DFT results

## Ca$_2$Ag$_4$Zn$_5$ (space group Fmmm, no. 69)
r2SCAN results
volume-normalised absorption cross-section of a small spherical particle in water over 400–700 nm: 26 μm²/μm³
volume-normalised absorption cross-section of a small spherical particle in water over 700–1350 nm: 4.3 μm²/μm³